We ran optB86b-vdW on Sc2ZrPd [P4/mmm] (+0.5% biaxial strain in the (001) plane) (remark: doubtful: the average over energy may be far from the value at the Fermi level itself, and can even change the other way) and found that its electronic density of states near the Fermi level (within about 0.2 eV) is 1.150 states/eV per atom. We ran HSE on Au2InBi [P4/mmm] (uniaxial strain ∥ [100]: -0.75%) (remark: doubtful: the k-mesh, or the interpolation on it, may be too coarse) and found that its electronic density of states near the Fermi level (within about 0.2 eV) is 0.437 states/eV per atom, its mean Fermi velocity ⟨vF⟩ is 9.195 10⁵ m/s, its strain-induced change in total energy is -0.295 meV per atom and its σ (uniaxial, tension positive) is 0.594 GPa.